Simulation summary

According to r²SCAN+rVV10, Cd3TeSe2 [Cmc21] has a heat of formation of -0.65 eV per atom.